Calculated properties

Sr3BiF4 (strontium bismuth fluoride) in P4/mmm by r2SCAN meta-GGA => transparency bandwidth above the lowest plasmon energy 1.61 eV, spectral bandwidth of optical hyperbolicity 2.02 eV, chroma C* 74, CIE L* 73, a* value 9, color coordinate b* 74
CaGe (calcium germanide) in Cmcm, start: r²SCAN by G0W0@r2SCAN => G0W0 electron lifetime at 2 eV 4.0 fs, electron IMFP at 2 eV (G0W0) 1.8 nm, τ_h at 2 eV (G₀W₀) 4.8 fs, hole IMFP at 2 eV (G0W0) 1.8 nm, electron IMFP at 5 eV (G0W0) 0.6 nm
Tl2GeTa2O4(BO4)(AsO4) in P212121 by r2SCAN meta-GGA => enthalpy of formation -2.18 eV/atom
Ca3YTe4 in P4/mmm by isotropic Eliashberg theory in r2SCAN => r2SCAN-based critical temperature within the isotropic Migdal–Eliashberg formalism 0.0 K
RbInBr2 (rubidium indium bromide) in Pnma by r2SCAN+rVV10 => modulus of elasticity in shear 8 GPa, tensile modulus 19 GPa
CaPt3O6 in Cmmm, temperature: 300, grain: 1000 by Boltzmann equation in r2SCAN => isotropic average of the lattice thermal conductivity tensor at 300 K (Boltzmann transport, r2SCAN meta-GGA) 42.65 W/m-K, lowest directional κ_L at 300 K (r2SCAN, phonon BTE) 35.36 W/m-K, κ_L,max/κ_L,min at 300 K (r2SCAN, BTE) 1.42, average phonon linewidth-to-frequency ratio at 300 K from the Boltzmann transport equation with r2SCAN 0.60 %, ratio of coherence conductivity κ_c to total lattice thermal conductivity κ_L at 300 K (BTE with the r2SCAN functional) 0.00 %, average lattice thermal conductivity at 300 K for a grain size of 1000 nm (BTE, r2SCAN) 33.30 W/m-K
LiAg2O3 in Pmmn, spin-orbit: if heavy by r2SCAN meta-GGA => r2SCAN square-wire resistivity ρ (w = 8 nm, T = 300 K, any SOC correction included) 13.7 μΩ cm
Y2ScN3 (yttrium scandium nitride) in P-3m1, temperature: 300 by Boltzmann equation in PET-MAD, on a structure that the potential relaxed and DFT didn't => direction-averaged lattice thermal conductivity at 300 K from the phonon BTE with a machine-learning interatomic potential 10.44 W/m-K, κ_ph at 300 K along the most thermally conductive direction, from the BTE using a machine learning potential (MLP) 10.83 W/m-K, lattice contribution to the thermal conductivity at 300 K, minimized over direction (Boltzmann equation, ML interatomic potential) 10.25 W/m-K, κ_L anisotropy (max/min) at 300 K from the phonon BTE with an ML potential 1.06, directionally averaged lattice thermal conductivity κ_L of the isotopically pure crystal at 300 K from the phonon BTE with an ML potential 10.45 W/m-K, average phonon broadening relative to mode frequency at 300 K from the BTE with a machine-learning force field 2.31 %